uncovered (110) face of molybdenum, surface Mo atom (bonded to H and 10 Mo, and to Si of the adsorbate; level with the adsorbate-free surface's top heavy atom) beside the adsorbed product of the step SiHMe3 → SiMe3* + H*, 0.89 nm⁻² coverage
functional: RPBE ΔSCF on r²SCAN+rVV10 geometries
remark: its lab check passed, but had no case like this; the product may have lower forms
core-level Mo 3d5/2 binding energy (from the Fermi level, calibrated to one measured line): 227.70 eV
core-level Mo 3d5/2 binding-energy shift (relative to the substrate's own line): -0.20 eV